1. 4H-SiC, interstitial magnesium (Mg_i), 4H polytype, +2 charge state, defect concentration 1×10²⁰ cm⁻³, free-carrier scattering neglected: PBEsol (partly with r2SCAN force constants) + T-matrix and Boltzmann transport (remark: the same calculation in r2SCAN missed its lab check on dopants that give free carriers; the defect's scattering is probably a little low; from a small supercell, whose images affect the defect strongly) mean phonon-defect scattering rate (2 THz) 0.13 ns⁻¹, mean phonon-defect scattering rate (3 THz) 0.70 ns⁻¹, mean phonon-defect scattering rate (4 THz) 2.4 ns⁻¹, mean phonon-defect scattering rate (6 THz) 17 ns⁻¹, mean phonon-defect scattering rate (8 THz) 120 ns⁻¹, mean phonon-defect scattering rate (12 THz) 160 ns⁻¹